Calculations on ScV4N5 (space group P4/mmm) with GGA-PBE (remark: doubtful: it includes the strain energy of another functional's geometry) yield a ΔH_f of -0.55 eV atom⁻¹.
Calculations on Ga3AlO6 (space group R3) with GGA-PBE yield a ρ of 5.656 g/cm^3, a mean nearest-neighbor separation of 1.927 Å, a lattice parameter a of 5.001 Å, a unit-cell parameter c of 13.51 Å and an average distance from Ga to its 6 nearest neighbors of 2.030 Å.
Calculations on a ThCr2Si2-type BaPd2As2(100) slab (6.8 Å film) with r²SCAN yield an electronic DOS in a window of about ±0.2 eV centered on the Fermi energy of 0.532 states/eV per atom.
With revPBE, we obtain for a (0001) surface slab of LaAu3 (about 7 Å thick, with Cd for the outermost La) an electronic DOS in a window of about ±0.2 eV centered on the Fermi energy of 0.290 states/eV per atom.
Calculations on a LiNbO3-type lithium metatantalate(11-20) slab (5.1 Å film) with GGA-PBE yield a VBM depth below vacuum of 6.24 eV.
With PBE0@PBE, we obtain for an α-lithium metaaluminate(11-20) slab (8.4 Å film) a computed energy gap of 5.93 eV.
Calculations on a sheet of VOClBr (space group Imm2) (1 layer) with PBE+D3(BJ) yield a ΔH_f of -1.53 eV atom⁻¹.
With GGA-PBE, we obtain for a Co3Cu3Al2(10-10) slab (space group R-3m) (4.7 Å film) an electronic DOS in a window of about ±0.2 eV centered on the Fermi energy of 0.758 states/eV per atom, a spin polarization P close to the Fermi level of -44.12 % and a largest single-site spin moment (m_max) of 1.373 μB.
With HSE, we obtain for a HgTiN2(11-20) slab (space group P3m1) (6.9 Å film) a VBM depth below vacuum of 5.15 eV.
Calculations on neutral V_P (next to 2 Al and 2 Ga) in Ga4AlP3As2 (space group Cm) (30-atom cell, from the pure elements) with LDA (remark: doubtful: it includes the strain energy of another functional's geometry) yield a defect formation enthalpy ΔH_f of 4.10 eV.
Calculations on neutral Mo_Al (next to 8 Al, 1 Mo and 3 Ti) in TiMoAl6 (space group C2/m) (24-atom cell, from the pure elements) with rev-vdW-DF2 (remark: doubtful: it includes the strain energy of another functional's geometry) yield a defect formation enthalpy ΔH_f of 1.41 eV.
With HSE, we obtain for a sheet of GaGeTe (space group R-3m) (2 layers) a computed energy gap of 1.15 eV.
With rSCAN, we obtain for a neutral Mg vacancy (site 3 of 3) in Mg3As2 (space group P42/nmc) (40-atom cell, Mg-rich) (remark: doubtful: it includes the strain energy of another functional's geometry) a defect formation enthalpy ΔH_f of 3.70 eV.
Calculations on neutral In_i in ordered Ga0.25In0.75N (space group P-43m) (32-atom cell) with GGA-PBE yield a computed widest gap in the density of states around E_F of 0.352 eV and a computed HOMO-LUMO energy gap ΔE_HL of 0.000 eV.
Calculations on tetragonal lanthanum oxide chloride (space group P4/nmm) with GGA-PBE yield a computed widest gap in the density of states around E_F of 4.069 eV and a computed HOMO-LUMO energy gap ΔE_HL of 4.069 eV.
Calculations on ordered Hg0.5Zn0.5S (space group Cm) (under +0.5% of biaxial strain in the (10-10) plane (on the ordered crystal's own axes)) with GGA-PBEsol yield a lattice parameter a of 6.801 Å, a lattice constant b of 3.968 Å and a unit-cell parameter c of 6.611 Å.